First-principles data

Compound, Space group, Functional, Remark, Result
"Ba₂PCl(0001) [R3̄m]/Al₂O₃(011̄2) [R3̄c] heterojunction, fit 2", -, r2SCAN+rVV10 with HSE06 band edges, -, valence offset (film less substrate) 3.50 eV; conduction offset (film less substrate) -2.88 eV
"film of GaSe(0001) [P6₃/mmc] on AlP(110) [F4̄3m], fit 3", -, r2SCAN+rVV10, -, work of separation 0.193 J/m²; shortest distance across 3.48 Å; interface dipole -0.0747 eV
film of In(001) [I4/mmm] on Sr₃SnO(100) [Pm3̄m], -, r2SCAN+rVV10, -, work of separation 1.25 J/m²; shortest distance across 3.19 Å; contact potential 0.974 eV
BeO₂H₂(001) [P2₁2₁2₁]/BeO(112̄0) [P6₃mc] heterojunction, -, r2SCAN+rVV10 with HSE06 band edges, -, valence offset (film less substrate) 0.344 eV; conduction offset (film less substrate) -1.65 eV
NiSi₂ contact to CdS(101̄0), -, r2SCAN meta-GGA, -, interface energy 0.974 J/m²
MgTiO₃(101̄4) covered by Au(001), -, r2SCAN+rVV10 with HSE06 band edges, -, electron barrier 1.70 eV
film of P₂O₅(100) [Pnma] on AgAlTe₂(110) [I4̄2d], -, r2SCAN+rVV10, -, work of separation 0.0949 J/m²; shortest distance across 2.02 Å; interface dipole -0.951 eV
Tm(0001) [P6₃/mmc] deposited on ZnF₂(100) [P4₂/mnm], -, r2SCAN+rVV10 with HSE06 band edges, this method failed a lab check: a barrier's change between two metals on one substrate; 4f levels left out, electron barrier 0.536 eV; hole barrier 5.62 eV
R-3m Pt2Te3(0001) on R-3m Bi2Se3(0001), -, r2SCAN+rVV10, -, shortest distance across 3.60 Å; interface dipole -0.191 eV
Ga₂InN₃ (313) surface, "Cm, #8", r2SCAN+rVV10, -, surface energy 1.81 J/m2
BL TaNi₂Te₃, -, r2SCAN+rVV10, -, normal stiffness 54.7 GPa/nm; shear stiffness 15.3 GPa/nm; gap between the layers' outermost nuclei 3.13 Å
ZrSeS/MoSe₂ van der Waals heterostructure, -, r2SCAN+rVV10 with HSE06 band edges, -, electron barrier from the lower sheet into the upper -1.02 eV